Calculated properties

crystal	symmetry	case	method	remark	result
TaAl2	Cmmm, orthorhombic	-	r²SCAN	-	density of electronic states g(E) within roughly 0.2 eV on either side of the Fermi level 0.421 states/eV per atom
Sr2WReO6	Fm-3m, cubic	-	GGA-PBEsol	-	density of electronic states g(E) within roughly 0.2 eV on either side of the Fermi level 0.310 states/eV per atom
BaSrBi6	P4/mmm	-3% uniaxial strain along [100], other dimensions held	GGA-PBE	doubtful	density of electronic states g(E) within roughly 0.2 eV on either side of the Fermi level 0.535 states/eV per atom; energy relative to the unstrained structure 4.379 meV per atom
Ga4Bi3P	P-43m, cubic	-	GGA-PBE	doubtful	density of electronic states g(E) within roughly 0.2 eV on either side of the Fermi level 0.097 states/eV per atom